| formula | symmetry | method | log-log slope of magnetic moment versus volume | bulk modulus under hydrostatic loading [GPa] |
|---|---|---|---|---|
| Ti3Co2Ni | P4/mmm, #123 | r²SCAN | 1.95 | 165 |
| Ni21Zn2B6 | Fm-3m, #225 | r²SCAN | 4.50 | 235 |
| Sc5O | C2/c, #15 | r²SCAN | 0.22 | 75.3 |
| Mg3NiPd2 | P4/mmm, #123 | r²SCAN | 4.53 | 100 |
| Hf2Mn12P7 | P-6, #174 | r²SCAN | 2.26 | 104 |
| InCr4Se8 | F-43m | r²SCAN | 0.56 | 52.5 |
| MnIrPtAl | I-4m2, #119 | r²SCAN | 0.47 | 215 |
| Y2Co3Ga | P63/mmc, #194 | r²SCAN | 1.00 | 99.9 |
| Mn2Se3S | Pm, #6 | r²SCAN+rVV10 | 0.14 | 27.1 |
| Sr2La2Cu3FeO10 | Pbam, #55 | r²SCAN+U | 0.42 | 144 |
| Nb2Mn4Si5 | Ibam, #72 | r²SCAN | 1.57 | 153 |
| Sr6AlSb2 | P-62m, #189 | r²SCAN+rVV10 | 0.26 | 29.1 |
| MnFeCo4Ga2 | R-3m, #166 | r²SCAN | 1.06 | 186 |
| MgRu2Sn | Fm-3m | r²SCAN | 3.12 | 173 |
| BiMgPtO6 | P42nm, #102 | r²SCAN | 0.47 | 166 |
| VNiPd | C2/m | r²SCAN | 7.19 | 192 |